Compound  Case  Theory  Remark  Dissociation energy at 0 K [eV]
gas-phase dissociation isoprene⁺ → CH3C(CH2)CCH2 + H⁺  parent molecule: 2-methyl-1,3-butadiene  ωB97M-V//ωB97X-D3(BJ)  not checked against measurements  9.14
gas-phase dissociation W(NtBu)2(NMe2)2⁻ → W(NtBu)2(NMe2)⁻ + NMe2  -  ωB97M-V//ωB97X-D3(BJ)  not checked against measurements  2.51
gas-phase dissociation SiCl2(OtBu)⁺ → SiCl2 + OtBu⁺ (rearranged)  -  ωB97M-V//ωB97X-D3(BJ)  not checked against measurements  1.96
gas-phase dissociation B(NMe2)2⁺ → B(NMe2)⁺ + NMe2  -  ωB97M-V//ωB97X-D3(BJ)  not checked against measurements  6.77